alpha-RbN3 (I4/mcm), Cs substituting for Rb, 1 in 8 by PBEsol → energy of substitution -0.02 eV